First-principles data

Y2InAlN4 (P3m1) by PBEsol (remark: doubtful) -> hole mass (harmonic mean over directions) 0.436 m_e